Relaxed structures from a DFT study of Sn on Cd's site in CdTe (F-43m)

They can include metastable forms, forms that only their symmetry keeps from distorting, and reference structures, such as a clean host or a free molecule. Many lattices were held, and may come from another functional. Learned potentials proposed many of the starting structures, and made any amorphous part.

A supercell with the defect (107 Cd, 1 Sn and 108 Te atoms), relaxed in r2SCAN:
216
Lattice="0 0 19.6721 0 19.6724 0 -19.6724 0 0" pbc="T T T"
Cd -13.116 -0.001 -0.001
Cd -9.84 3.279 0
Cd -6.558 6.561 0
Cd -3.278 9.836 -0.001
Te -5.012 1.733 1.545
Te -1.511 17.906 1.484
Te -18.031 1.643 1.637
Te -11.476 1.638 1.64
Te -14.75 4.919 1.637
Te -8.221 4.942 1.635
Te -1.635 4.924 1.639
Te -18.03 8.2 1.637
Te -11.48 8.201 1.634
Te -4.917 8.198 1.64
Te -14.743 11.464 1.633
Te -8.198 11.472 1.637
Te -1.639 11.476 1.639
Te -17.997 14.719 1.632
Te -11.479 14.752 1.638
Te -4.92 14.752 1.637
Te -14.755 18.033 1.64
Te -8.202 18.028 1.639
Cd -16.394 0.001 3.279
Cd -9.84 -0.002 3.28
Cd -19.613 3.34 3.276
Cd -13.115 3.279 3.279
Cd -6.596 3.317 3.29
Cd -16.366 6.584 3.273
Cd -9.852 6.573 3.283
Cd -3.277 6.562 3.28
Cd -19.67 9.837 3.278
Cd -13.112 9.833 3.278
Cd -6.559 9.837 3.28
Cd -16.37 13.092 3.284
Cd -9.863 13.088 3.273
Cd -3.279 13.115 3.278
Cd -6.618 16.334 3.274
Cd -19.632 16.354 3.269
Cd -13.116 16.392 3.278
Sn -3.253 19.646 3.307
Te -14.755 1.64 4.919
Te -8.202 1.639 4.922
Te -11.479 4.92 4.92
Te -4.918 4.924 4.922
Te -17.99 4.96 4.931
Te -14.743 8.209 4.927
Te -8.199 8.2 4.92
Te -1.638 8.199 4.92
Te -18.033 11.475 4.921
Te -11.488 11.465 4.928
Te -4.918 11.477 4.919
Te -8.239 14.712 4.931
Te -14.753 14.755 4.921
Te -1.641 14.76 4.916
Te -18.039 18.035 4.917
Te -11.477 18.032 4.92
Te -1.511 1.792 5.047
Te -5.072 17.907 5.041
Cd -19.631 0.009 6.597
Cd -13.116 0.001 6.559
Cd -6.618 0.004 6.617
Cd -16.386 3.283 6.564
Cd -9.841 3.282 6.559
Cd -3.283 3.34 6.616
Cd -19.668 6.567 6.562
Cd -13.113 6.559 6.562
Cd -6.561 6.562 6.56
Cd -16.394 9.84 6.562
Cd -9.838 9.835 6.562
Cd -3.28 9.838 6.559
Cd -13.119 13.116 6.562
Cd -6.561 13.107 6.564
Cd -0.003 13.119 6.554
Cd -16.398 16.397 6.555
Cd -9.846 16.39 6.562
Cd -3.288 16.352 6.599
Te -17.997 1.647 8.233
Te -11.479 1.642 8.2
Te -4.92 1.641 8.199
Te -14.749 4.923 8.204
Te -8.197 4.918 8.198
Te -1.626 4.96 8.24
Te -18.027 8.202 8.203
Te -11.475 8.196 8.202
Te -4.92 8.2 8.199
Te -14.755 11.476 8.201
Te -8.202 11.47 8.203
Te -1.637 11.475 8.197
Te -11.48 14.748 8.203
Te -4.927 14.719 8.233
Te -18.035 14.756 8.195
Te -14.753 18.03 8.197
Te -8.239 18.021 8.24
Te -1.641 18.035 8.19
Cd -3.279 0 9.836
Cd -19.666 3.282 9.844
Cd -13.113 3.284 9.839
Cd -6.559 3.28 9.839
Cd -16.391 6.561 9.839
Cd -9.836 6.557 9.838
Cd -19.668 9.841 9.835
Cd -13.115 9.836 9.837
Cd -6.562 9.834 9.839
Cd -16.395 13.116 9.834
Cd -9.839 13.112 9.839
Cd -13.119 16.389 9.835
Cd -6.561 16.388 9.845
Cd -0.003 16.397 9.832
Cd -9.863 0.006 9.863
Cd -3.284 6.584 9.863
Cd -3.274 13.092 9.86
Cd -16.37 19.667 9.86
Te -14.743 1.646 11.487
Te -8.198 1.642 11.48
Te -1.639 1.639 11.474
Te -18.027 4.923 11.481
Te -11.474 4.92 11.478
Te -4.92 4.919 11.479
Te -14.752 8.198 11.479
Te -8.199 8.194 11.478
Te -1.63 8.209 11.486
Te -18.029 11.476 11.475
Te -11.476 11.473 11.478
Te -4.925 11.464 11.487
Te -8.202 14.748 11.481
Te -14.755 14.75 11.475
Te -1.637 14.755 11.476
Te -18.033 18.03 11.476
Te -11.487 18.024 11.486
Te -4.918 18.033 11.475
Cd -19.67 0 13.113
Cd -13.112 0.001 13.118
Cd -6.559 0 13.115
Cd -16.391 3.284 13.117
Cd -9.835 3.283 13.116
Cd -3.278 3.279 13.114
Cd -19.667 6.56 13.116
Cd -13.114 6.559 13.116
Cd -6.561 6.556 13.116
Cd -16.393 9.837 13.115
Cd -9.837 9.835 13.116
Cd -3.279 9.833 13.118
Cd -19.668 13.116 13.111
Cd -13.115 13.113 13.114
Cd -6.562 13.112 13.117
Cd -16.394 16.389 13.111
Cd -9.838 16.389 13.117
Cd -3.28 16.392 13.114
Te -11.48 1.645 14.75
Te -4.924 8.201 14.75
Te -1.63 11.465 14.742
Te -18.027 14.749 14.75
Te -14.743 18.023 14.742
Te -18.03 1.641 14.751
Te -4.917 1.639 14.754
Te -14.752 4.92 14.756
Te -8.198 4.92 14.755
Te -1.637 4.92 14.751
Te -18.028 8.196 14.755
Te -11.475 8.196 14.755
Te -14.752 11.473 14.753
Te -8.199 11.473 14.756
Te -11.475 14.749 14.755
Te -4.92 14.752 14.751
Te -8.199 18.031 14.751
Te -1.638 18.032 14.753
Cd -16.366 0.006 16.367
Cd -3.277 -0.001 16.39
Cd -19.67 3.282 16.388
Cd -13.114 3.283 16.394
Cd -6.558 3.28 16.39
Cd -16.392 6.557 16.394
Cd -9.837 6.558 16.393
Cd -3.274 6.573 16.378
Cd -19.668 9.835 16.392
Cd -13.114 9.836 16.392
Cd -6.561 9.835 16.394
Cd -16.391 13.112 16.391
Cd -9.836 13.113 16.394
Cd -3.285 13.088 16.367
Cd -19.668 16.39 16.384
Cd -13.113 16.388 16.391
Cd -6.561 16.391 16.389
Cd -9.852 19.668 16.378
Te -14.75 1.641 18.031
Te -8.221 1.644 18.009
Te -1.635 1.64 18.028
Te -18.032 4.918 18.033
Te -11.475 4.92 18.032
Te -4.922 4.943 18.009
Te -14.752 8.195 18.031
Te -8.198 8.196 18.032
Te -1.637 8.2 18.031
Te -18.027 11.47 18.028
Te -11.474 11.473 18.031
Te -4.92 11.471 18.031
Te -14.749 14.748 18.028
Te -1.627 14.711 17.991
Te -8.197 14.753 18.033
Te -17.99 18.02 17.991
Te -11.479 18.031 18.031
Te -4.918 18.029 18.028
Cd -19.613 0.005 19.609
Cd -3.268 3.318 19.633
Cd -3.283 16.333 19.611
Cd -6.597 19.661 19.633
Cd -16.39 3.28 19.67
Cd -19.67 6.562 19.669
Cd -13.114 6.557 19.668
Cd -16.391 9.834 19.667
Cd -9.835 9.835 19.668
Cd -19.666 13.107 19.669
Cd -13.113 13.113 19.668
Cd -6.559 13.111 19.67
Cd -16.386 16.388 19.669
Cd -9.841 16.391 19.669
